Simulation summary

Mg2CdZnO4 (space group P4/mmm), neutral vacancy on the Zn sublattice, 32-atom cell, from the pure elements by MACE-MPA-0 (machine-learned potential) -> defect formation enthalpy ΔHf 2.28 eV
Ca2Pt4AgGa3 (space group P-4m2), neutral vacancy on the Pt sublattice (site 1 of 3), 30-atom cell, from the pure elements by MS-B86bl (remark: doubtful: it includes the strain energy of another functional's geometry) -> defect formation enthalpy ΔHf 2.02 eV
CdZn2STe2 (space group P3m1), neutral Te antisite on the S site, 24-atom cell, from the pure elements by PET-OMat-S (machine-learned potential) -> defect formation enthalpy ΔHf 0.59 eV
K5AuO2Te (space group P4/mmm), neutral Te antisite on the Au site, 36-atom cell, from the pure elements by r2SCAN+D3(BJ) -> defect formation enthalpy ΔHf -0.09 eV
ordered Sn0.125Ge0.625Si0.25 (space group Pm), neutral Ge antisite on the Sn site, 32-atom cell, from the pure elements by vdW-DF3-opt2 (remark: doubtful: it includes the strain energy of another functional's geometry) -> defect formation enthalpy ΔHf -0.39 eV
Zr4CoNi (space group I422), neutral vacancy on the Zr sublattice, 24-atom cell, from the pure elements by HSE06 (remark: doubtful: it includes the strain energy of another functional's geometry) -> defect formation enthalpy ΔHf 2.46 eV
KTlTeSe4 (space group Cm), neutral vacancy on the K sublattice, 28-atom cell, from the pure elements by r2SCAN -> defect formation enthalpy ΔHf 3.19 eV
In4Al4As3Sb5 (space group Cm), neutral interstitial In, 32-atom cell, from the pure elements by HSE06 (remark: doubtful: it includes the strain energy of another functional's geometry) -> defect formation enthalpy ΔHf 3.15 eV
ordered GaP0.5As0.5 (space group P-4m2), neutral Ga antisite on the As site, 32-atom cell, from the pure elements by PET-OMat-S (machine-learned potential) -> defect formation enthalpy ΔHf 1.86 eV
CdZn4SeTe4 (space group Cm), neutral vacancy on the Te sublattice (site 1 of 4), 30-atom cell, from the pure elements by HSE06 -> defect formation enthalpy ΔHf 3.12 eV
Cu2MnSiS4 (space group I-42m), neutral vacancy on the Si sublattice, 32-atom cell, from the pure elements by PET-OMat-S (machine-learned potential) -> defect formation enthalpy ΔHf 2.97 eV
Y2ScAlN4 (space group I-4), neutral Sc antisite on the Y site (site 1 of 2), 40-atom cell, from the pure elements by PET-OMat-S (machine-learned potential) -> defect formation enthalpy ΔHf -0.23 eV